Computed values

* KHF2 (space group I4/mcm), -1.2% biaxial strain in the (110) plane: DFT (PBE) energy relative to the unstrained cell 0.751 meV/atom, mean in-plane stress, positive in tension -0.720 GPa
* β-silver(I) telluride (space group P21/c), +4.5% shear strain between [010] and [100]: DFT (PBE) energy relative to the unstrained cell 2.297 meV/atom, shear stress 0.697 GPa
* Ta6GeSi (space group Pm-3), -1% biaxial strain in the (001) plane: MACE-MPA-0 (machine-learned potential) energy relative to the unstrained cell 4.713 meV/atom, mean in-plane stress, positive in tension -4.758 GPa
* wurtzite zinc(II) sulfide, +0.5% uniaxial strain along [0001]: DFT (PBE) energy relative to the unstrained cell 0.147 meV/atom, uniaxial stress, positive in tension 0.576 GPa
* CoZn5O6 (space group P3m1), -1% biaxial strain in the (0001) plane: rigid-ion Morse (force field) energy relative to the unstrained cell 1.384 meV/atom, mean in-plane stress, positive in tension -1.934 GPa
* Ni8GeSi3 (space group Pm), -3.6% uniaxial strain along [001], other dimensions held: PET-OMAD-S (machine-learned potential) energy relative to the unstrained cell 16.07 meV/atom, uniaxial stress, positive in tension -13.86 GPa
* Cd2Zn3S5 (space group R3m), -3% biaxial strain in the (11-20) plane: PET-OMat-S+D3(BJ) (machine-learned potential) energy relative to the unstrained cell 12.97 meV/atom, mean in-plane stress, positive in tension -3.033 GPa
* TiO2 (space group P3221), +1.6% uniaxial strain along [1-100]: DFT (PBEsol) energy relative to the unstrained cell 0.702 meV/atom, uniaxial stress, positive in tension 0.801 GPa
* PtH4 (space group I41md), +2% biaxial strain in the (001) plane, other dimensions held: DFT (PBEsol) energy relative to the unstrained cell 1.916 meV/atom, mean in-plane stress, positive in tension 2.313 GPa
* Co2GeSi (space group P21), -1.6% biaxial strain in the (100) plane: PET-OMAD-S (machine-learned potential) energy relative to the unstrained cell 6.313 meV/atom, mean in-plane stress, positive in tension -5.767 GPa
* WMoSe4 (space group P-6m2), -2.4% biaxial strain in the (0001) plane: GFN1-xTB (tight binding) (remark: doubtful: it relaxed to a cell whose proportions differ from the given one's by over 8%) energy relative to the unstrained cell 12.81 meV/atom, mean in-plane stress, positive in tension -4.609 GPa
* lithium iron(III) pyrophosphate (space group P21), +3% biaxial strain in the (001) plane, other dimensions held: CHGNet 0.3.0 (machine-learned potential) energy relative to the unstrained cell 8.032 meV/atom, mean in-plane stress, positive in tension 3.425 GPa
* MgSnSeTe (space group P4/mmm), +1.5% uniaxial strain along [110], other dimensions held: DFT-LDA energy relative to the unstrained cell 2.058 meV/atom, uniaxial stress, positive in tension 1.657 GPa
* WMoSTe3 (space group P3m1), +1.2% biaxial strain in the (0001) plane: rev-vdW-DF2 energy relative to the unstrained cell 3.387 meV/atom, mean in-plane stress, positive in tension 2.008 GPa
* FeCoNi (space group Imm2), +2% uniaxial strain along [100]: MACE-MPA-0 (machine-learned potential) energy relative to the unstrained cell 2.313 meV/atom, uniaxial stress, positive in tension 3.151 GPa
* SrSnO3 (space group Imma), -1.5% biaxial strain in the (001) plane: rigid-ion Morse (force field) energy relative to the unstrained cell 5.583 meV/atom, mean in-plane stress, positive in tension -4.571 GPa